{"compound": "Ge2Si3", "space_group": "C2/m", "system": "(001) plane strained biaxially by -1.2%", "method": "RPBE", "calculated smallest valence-to-conduction band gap at the same k-point [eV]": 0.884}
{"compound": "MoTe4W", "system": "nanosheet", "method": "revTPSS", "calculated smallest valence-to-conduction band gap at the same k-point [eV]": 1.207}
{"compound": "Cl6CsKPb2", "space_group": "P4/mmm", "method": "HSE06@PBE", "calculated smallest valence-to-conduction band gap at the same k-point [eV]": 2.518}
{"compound": "příbramite (CuSbSe2)", "system": "(010) plane strained biaxially by -3%", "method": "HSE06+D3(BJ)", "calculated smallest valence-to-conduction band gap at the same k-point [eV]": 1.175}